First-principles data

crystal, space group, system, experiment, method, remark, result
pyrite-type HAlO₂, -, initialized in the P213 phase, -, HSE06@PBE, -, calculated direct band gap 7.336 eV
NiAl7, I4/mmm, +3.6% biaxial strain in the (001) plane, -, PBE, -, calculated energy gap 0.0 eV
CsCoO2, Cmce, -, -, PBE+U, -, magnetization M 0.0 μB per atom
BAlP₂, "P4̄m2, #115", -, -, HSEsol, -, calculated direct band gap 1.371 eV
ordered Co₂Si₀.₇₅Ge₀.₂₅, "Pm, #6", non-spin-polarized, -, PBE, doubtful: it includes the strain energy of another functional's geometry, energy difference ΔE relative to the calculation started from ferromagnetic (FM) order 4.19 meV per Co atom
Mo₃ReS₄Te₄, "Pm, #6", +0.8% (001) biaxial strain, -, r2SCAN+D3(BJ), -, unit-cell edge length a 5.997 angstrom; b-axis lattice constant 3.313 angstrom; c lattice constant 13.00 angstrom; mass density 7.164 g/cm3; average distance from each atom to its closest neighbor 2.523 angstrom; shortest Re–neighbor distance in the first coordination shell 2.430 angstrom
PtS2, P-3m1, -, "density = 7.66 g/cm³ (hexagonal, powder), a = 3.54, c = 5.02 Å (CdI2 type (C6))", PBE+D3(BJ), -, mass density 8.315 g/cm3; average distance from each atom to its closest neighbor 2.392 angstrom; unit-cell edge length a 3.579 angstrom; c lattice constant 4.666 angstrom; mean distance between the sulfur site and the 3 closest atoms 2.392 angstrom
rock-salt ZnO, Fm-3m, +0.5% biaxial strain in the (001) plane, -, r2SCAN+D3(BJ)-ATM, -, E(ε) − E(0) 0.356 meV atom⁻¹; mean in-plane stress (negative in compression) 1.156 GPa
Ga4AlIn3P8, R3m, -, -, LDA, -, bulk modulus 81 GPa
WTi₃Si₄, "Pmm2, #25", -1% [001] uniaxial strain, -, PBEsol, "doubtful: the average over energy may be far from the value at the Fermi level itself, and can even change the other way", density of electronic states g(E) within roughly 0.2 eV on either side of the Fermi level 0.490 states/eV per atom
NbMoNi₆, "P6̄m2, #187", -, -, r2SCAN, -, mass density 9.511 g/cm3; average distance from each atom to its closest neighbor 2.502 angstrom; unit-cell edge length a 5.057 angstrom; c lattice constant 4.266 angstrom; mean distance between the nickel site and the 12 closest atoms 2.555 angstrom
WZrSe₂Te₂, "P3m1, #156", at the lattice parameters of WMoSe₂Te₂, -, rVV10, -, density of electronic states g(E) within roughly 0.2 eV on either side of the Fermi level 0.507 states/eV per atom
Mg₄As₂Se, "P4/mmm, #123", -, -, MACE-MPA-0 (machine-learned potential), -, E_form -0.6 eV per atom
EuPdAgAs₂, "P4/nmm, #129", -, -, PBE, -, magnetization M 1.4 μB per atom
B2NP, P3m1, -1% biaxial strain in the (11-20) plane, -, PBE, -, lattice strain Δd/d_0 of the (112̄0) planes 0.340 %
ZnSnO₂, "P4mm, #99", -, -, r2SCAN+rVV10, -, calculated direct band gap 2.016 eV
MgCdZn8O10, P3m1, +1% uniaxial strain along [1-100], -, PBEsol, -, volume 12 Å³ per atom
monoclinic WO₃, "P2₁/c, #14", "+2% (001) biaxial strain, out-of-plane dimension fixed", -, PBEsol, doubtful, reciprocal of the direction-averaged inverse hole effective mass 1.742 m₀
MoReS₂Te₂, "Imm2, #44", -, -, r2SCAN, -, calculated energy gap 0.0 eV
PbMoS₄, "Cmmm, #65", -, -, r2SCAN, -, magnetization M 0.1 μB per atom
Sc₄InGaN₆, "Pm, #6", -, -, PBEsol, -, bulk modulus 205 GPa
ordered Hf₀.₇₅Zr₀.₂₅Se₂, -, "2D slab, uniaxially strained by +6% along a shortest lattice vector, transverse dimensions unchanged", -, r2SCAN, -, electron affinity χ 5.0 eV
GeBi₂Te₄, -, "2D slab, strained +3% along both in-plane axes", -, HSE06, doubtful, ionisation energy 5.8 eV
Cu2ZnO4, I41/amd, -1% biaxial strain in the (110) plane, -, PBE, -, volume 12 Å³ per atom